PdNi4 intermetallic (I4/mmm), (110) facet, 9.0 Å film | HSE (remark: doubtful) | work function φ 4.55 eV
FePt2Ni intermetallic (P4/mmm), Ir at the Ni position (Ir_Ni), 1 in 8 | GGA-PBEsol | ΔE_sub 0.54 eV
Mg2AgAlS4 (I-42m), (100) surface, 5.7 Å film | HSE12s | E_vac − E_CBM 4.26 eV
Z phase (NbCrN), In at the Cr position (In_Cr), 1 in 8 | r²SCAN | N(E) within ~0.4 eV of EF 0.429 states/eV per atom
YPt2Pd3 intermetallic (R-3m), (0001) facet, 21.1 Å film | vdW-DF3-opt1 | N(E) within ~0.2 eV of EF 0.825 states/eV per atom
InGa3N2As2 (Pm), Se at the As position (Se_As) (next to 3 Ga and 1 In), 1 in 8 | HSE (remark: doubtful: it includes the strain energy of another functional's geometry) | ΔE_sub -0.59 eV
MgCoNi2N (magnesium cobalt nickel nitride) (P2/m), C at the N position (C_N), 1 in 6 | PBEsol+DMFT | largest long-lived d-shell local moment in the paramagnetic state 0.825 Bohr magnetons | highest instantaneous on-site magnetic moment of the d electrons 1.533 Bohr magnetons
RuOsTe4 (ruthenium osmium telluride) (P2/m), (110) facet, 9.6 Å film | GGA-PBEsol (remark: doubtful: the gap is so narrow that the bands may be crossed or inverted) | theoretical bandgap 0.11 eV
Pt4CuSn intermetallic (C2/m), (100) facet, 6.6 Å film | r²SCAN+D3(BJ) | work function φ 5.12 eV
CaZnAs (calcium zinc arsenide) (C2/m), (010) facet, 8.4 Å film | TM (remark: doubtful: it includes the strain energy of another functional's geometry) | surface energy γ 0.80 J/m^2
La2YIn3Te6 (lanthanum yttrium indium telluride) (C2/m) | HSE | theoretical largest gap near EF 0.652 eV | theoretical electronic gap between occupied and empty levels 0.652 eV
SrMg2H6 (P-31m), (10-11) surface, 10.0 Å film | r²SCAN | E_vac − E_CBM 1.98 eV